DFT (r2SCAN) predicts that tetragonal La3Ta2As2N4 (space group I4/mmm) has a DOS at EF with SOC of 0.14 per eV per atom.